Simulation summary

| formula | system | method | remark | result |
|---|---|---|---|---|
| ZrO2 (polar orthorhombic Pca2₁) doped with Zn on 3.12% of the cation sublattice and charge-balanced by vacancies on 1.56% of O sites | (001) growth plane, 0% biaxial strain, disorder represented by a single quasi-random Zr31ZnO63 supercell | HSE06 on r²SCAN+rVV10 geometries | not checked against measurements | theoretical E_gap (counting any defect levels) 5.04 eV |
| Sc-doped tetragonal (P42/nmc) Hf0.5Zr0.5O2 with Sc on 6.25% of cation sites and compensating vacancies on 1.56% of O sites | lattice-matched to the polar phase's (111) plane under -1% biaxial strain, own minimum-energy orientation, cation disorder from a single Hf15Zr15Sc2O63 SQS | HSE06 on r²SCAN+rVV10 geometries | not checked against measurements | theoretical E_gap (counting any defect levels) 5.65 eV |
| tetragonal polymorph of ZrO2 (P42/nmc) with cerium replacing 6.25% of the host cations | lattice-matched to the polar phase's (111) plane under -1% biaxial strain, own minimum-energy orientation, cation disorder from a single Zr30Ce2O64 SQS | GGA-PBEsol | not checked against measurements | theoretical E_gap (counting any defect levels) 2.49 eV |
| Sc-doped zinc-blende AlN (12.5% of cations replaced) | zero stress, one Al42Sc6N48 special quasirandom structure (SQS) | HSE06 on r²SCAN+rVV10 geometries | this method missed its lab check | theoretical E_gap (counting any defect levels) 4.44 eV |
| CaTiO3 (perovskite, 8 f.u. cell, 6 La in place of Ca, 6 Al in place of Ti) | one quasi-random cell, stress-free, space group Amm2 | DD-PBE0 on r²SCAN+rVV10 geometries | not checked against measurements | theoretical E_gap 4.66 eV |
| perovskite-type LaScO3 | (110) film, 0% epitaxial strain, P-1 structure | HSE06 on r²SCAN+rVV10 geometries | not checked against measurements | theoretical E_gap 5.84 eV |
| hexagonal 4H polymorph of NdLuO3 | zero-stress equilibrium geometry, P1 symmetry | HSE06 on r²SCAN+rVV10 geometries | not checked against measurements; the 4H hexagonal cell is probably only metastable; the 4H hexagonal cell is partly reconstructed; the 4H hexagonal cell's phonons weren't tested; 4f levels left out | theoretical E_gap 5.58 eV |
| 180° polarization domain wall on (11-20) in wurtzite-structure CdS | IDB with armchair geometry | HSE06 on r²SCAN+rVV10 geometries | not checked against measurements; small changes of the gap are unreliable | theoretical E_gap (of a single domain, on the supercell's k-mesh) 2.18 eV; theoretical E_gap (with the walls, on the supercell's k-mesh) 2.21 eV; valence band maximum relative to that of a single domain 0.01 eV; CBM relative to the single-domain CBM 0.04 eV |
| wurtzite AlN with In on 8.33% of the cation sites | (0001) film at -2% biaxial strain, one quasi-random Al44In4N48 cell, lowest unconstrained path found for polarization reversal in 48 formula units | HSE06 on r²SCAN+rVV10 geometries | - | theoretical E_gap (at the transition state) 4.38 eV |
| non-polar orthorhombic (Pbcn) HfO2 with Al on 6.25% of the cation sites and compensating vacancies on 1.56% of the O sites | clamped to the polar phase's (111) plane at +3% biaxial strain, in its own lowest orientation, one quasi-random Hf30Al2O63 cell | GGA-PBEsol | not checked against measurements | theoretical E_gap (counting any defect levels) 4.04 eV |
| rutile TiO2 with 2 W for Ti and 1 Ti vacancy in 8 formula units | lowest arrangement found, stress-free, space group C2/m | HSE06 on r²SCAN+rVV10 geometries | not checked against measurements; its symmetry isn't settled | theoretical E_gap 3.44 eV |
| P42/nmc HfO2 with 25 cation% Zr layered plane by plane into adjacent cation planes normal to the polar phase's b-axis | unstrained Hf24Zr8O64 supercell | r²SCAN+rVV10 | - | theoretical E_gap (counting any defect levels) 4.98 eV |
| Dy-doped tetragonal (P42/nmc) HfO2 with Dy on 6.25% of cation sites and compensating vacancies on 1.56% of O sites | zero stress, one Hf30Dy2O63 special quasirandom structure (SQS) | HSE06 on r²SCAN+rVV10 geometries | not checked against measurements; 4f levels left out | theoretical E_gap (counting any defect levels) 6.11 eV |
| monoclinic (P21/c) HfO2 with Y on 3.12% of the cation sites and Ta on 3.12% of the cation sites | stress-free, one quasi-random Hf30YTaO64 cell | r²SCAN+rVV10 | not checked against measurements | theoretical E_gap (counting any defect levels) 4.14 eV |
| tetragonal (P42/nmc) ZrO2 with Al on 12.5% of the cation sites and Ta on 12.5% of the cation sites | stress-free, one quasi-random Zr24Al4Ta4O64 cell | DFT-LDA | not checked against measurements; the tetragonal cell is distorted, and is tetragonal only on average | theoretical E_gap (counting any defect levels) 3.61 eV |
| Sr-substituted Pbca ZrO2 (antipolar orthorhombic), Sr/(all cations) = 3.12%, compensating O vacancy site fraction = 1.56% | lattice-matched to the polar phase's (001) plane under +3% biaxial strain, own minimum-energy orientation, cation disorder from a single Zr31SrO63 SQS | HSE06 on r²SCAN+rVV10 geometries | not checked against measurements | theoretical E_gap (counting any defect levels) 5.25 eV |
| Mg-V codoped zincblende AlN with 16.7% and 8.33% of the cations replaced, respectively | zero stress, one Al36Mg8V4N48 special quasirandom structure (SQS) | HSE06 on r²SCAN+rVV10 geometries | this method missed its lab check; a structure has almost no gap, so the k-mesh may be too coarse | theoretical E_gap (counting any defect levels) 0.92 eV |
| wurtzite AlN with Mg on 16.7% of the cation sites and Zr on 16.7% of the cation sites | (0001) film at -2% biaxial strain, one quasi-random Al32Mg8Zr8N48 cell | GGA-PBEsol | the same calculation in HSE06 missed its lab check | theoretical E_gap (counting any defect levels) 2.06 eV |
| stack of MoSe2, WSe2 and WSe2 (bottom to top) in AbA BcB CaC stacking | anion positions in capital letters, lowest plane first, strained to remove the lattice mismatch | r²SCAN+rVV10 | not checked against measurements | theoretical E_gap 1.12 eV |
| Ca-substituted Pbca HfO2 (antipolar orthorhombic), Ca/(all cations) = 3.12%, compensating O vacancy site fraction = 1.56% | lattice-matched to the polar phase's (001) plane under -1% biaxial strain, own minimum-energy orientation, cation disorder from a single Hf31CaO63 SQS | HSE06 on r²SCAN+rVV10 geometries | not checked against measurements | theoretical E_gap (counting any defect levels) 5.43 eV |
| perovskite BaZrO3 | (111) film at -2% biaxial strain, space group P-1 | DD-PBE0 on r²SCAN+rVV10 geometries | not checked against measurements; its symmetry isn't settled | theoretical E_gap 5.06 eV |
| polar orthorhombic Hf0.5Zr0.5O2 (space group 29) with a cation-site Ti fraction of 6.25% | zero stress, single Hf15Zr15Ti2O64 SQS, homogeneous polarization switching via the tetragonal phase | HSE06 on r²SCAN+rVV10 geometries | - | theoretical E_gap (at the transition state) 4.88 eV |
| monoclinic (P21/c) HfO2 with La on 3.12% of the cation sites and Ta on 3.12% of the cation sites | stress-free, one quasi-random Hf30LaTaO64 cell | DFT-LDA | not checked against measurements | theoretical E_gap (counting any defect levels) 3.61 eV |
| cubic rocksalt (B1) AlN with 12.5% boron substitution on the cation sublattice | zero stress, one Al42B6N48 special quasirandom structure (SQS) | HSE06 on r²SCAN+rVV10 geometries | this method missed its lab check | theoretical E_gap (counting any defect levels) 4.61 eV |
| rutile TiO2 with 2 Al for Ti and 1 O vacancy in 16 formula units | lowest arrangement found, stress-free, space group Fmm2 | HSE06 on r²SCAN+rVV10 geometries | not checked against measurements | theoretical E_gap 3.51 eV |
| wurtzite GaN with 16.7% Y on the cation sublattice | (0001) growth plane, -2% biaxial strain, disorder represented by a single quasi-random Ga40Y8N48 supercell | r²SCAN | the same calculation in HSE06 missed its lab check | theoretical E_gap (counting any defect levels) 2.38 eV |
| wurtzite AlN with 16.7% Lu on the cation sublattice | film orientation (0001), biaxial strain -1%, one Al40Lu8N48 SQS, switching path: uniform, via layered hexagonal | HSE06 on r²SCAN+rVV10 geometries | - | theoretical E_gap (at the transition state) 3.40 eV |
| wurtzite Al0.67Sc0.33N with In on 16.7% of the cation sites | stress-free, one quasi-random Al24Sc16In8N48 cell, uniform polarization reversal through the layered hexagonal structure | HSE06 on r²SCAN+rVV10 geometries | - | theoretical E_gap (at the transition state) 3.02 eV |
| rock salt AlN with Sc on 25% of the cation sites | stress-free, one quasi-random Al36Sc12N48 cell | HSE06 on r²SCAN+rVV10 geometries | this method missed its lab check | theoretical E_gap (counting any defect levels) 2.98 eV |
| antiparallel bilayer of MoS2 in AbA CbC stacking | stacking sequence read from the bottom up, capital letters denote anions | HSE06 on r²SCAN+rVV10 geometries | not checked against measurements | theoretical E_gap 1.76 eV |
| (100) 180° domain wall in tetragonal BaTiO3 | with a and b clamped to SrTiO3 | HSE06 on r²SCAN+rVV10 geometries | not checked against measurements | theoretical E_gap (of a single domain, on the supercell's k-mesh) 3.41 eV; theoretical E_gap (with the walls, on the supercell's k-mesh) 3.40 eV; valence band maximum relative to that of a single domain 0.00 eV; CBM relative to the single-domain CBM -0.01 eV |
| P21/c HfO2 with 3.12% of the cations replaced by Ca, charge-balanced by O vacancies at 1.56% site concentration | zero stress, one Hf31CaO63 special quasirandom structure (SQS) | HSE | not checked against measurements | theoretical E_gap (counting any defect levels) 5.48 eV |